DFT results

[DFT-r2SCAN] tetragonal BaSrLa4Cd2O10 (space group I422, no. 97): average volume per atom = 16 Å³/atom
[DFT-PBEsol] orthorhombic aluminum gallium indium nitride Al3GaInN5 (space group Imm2, no. 44): heat of formation = -0.7 eV/atom
[LDA+U] rhombohedral cesium erbium sulfide CsErS2 (space group R-3m, no. 166), +2.4% biaxial strain in the (0001) plane: total magnetic moment per atom = 0.8 μB/atom
[DFT-r2SCAN] tetragonal intermetallic In2SnPb (space group I-4m2, no. 119), +1% uniaxial strain along [010]: average volume per atom = 28 Å³/atom
[r2SCAN+D3(BJ)-ATM] YScGa2N4 (space group C2/m) (remark: without LO-TO splitting): ω_max(Γ) = 656 cm⁻¹
[DFT-r2SCAN] monoclinic intermetallic NiTi (space group P2_1/m, no. 11) (remark: without LO-TO splitting): ω_max(Γ) = 257 cm⁻¹
[PET-OMAD-S (machine-learned potential)] PtPdAgMg (space group Pmmm): bulk modulus K = 139 GPa
[r2SCAN+D3(BJ)] bixbyite Ga2O3: low-frequency dielectric constant = 12 [experiment: Ga2O3 (β, monoclinic, C2/m): static permittivity = 10]
[PET-OMat-S (machine-learned potential)] monoclinic LaAs2P (space group Pm, no. 6): average volume per atom = 24 Å³/atom
[DFT-PBEsol] cubic intermetallic Nb6IrNi (space group Pm-3, no. 200): bulk modulus K = 219 GPa
[PBE0] tetragonal SnGeSi4 (space group I-4m2, no. 119): calculated energy gap = 1.5 eV
[DFT-PBEsol] cubic intermetallic KBaHgBi (space group F-43m, no. 216) (remark: without LO-TO splitting): ω_max(Γ) = 120 cm⁻¹